First-principles data

compound & system & theory & remark & net spin on the atom (in its Voronoi cell) [electrons] \\
\hline
c-silicon & Mo$_{i}$ center, charge +1, spin 1/2, about C3v symmetry, nucleus: Si with 4 Si at 2.35 to 2.36 Å, 4.52 Å from the atom with the most spin, mean of 3 alike & DD-PBE0 on HSE06 geometries & sensitive to the k-mesh & 0.002 \\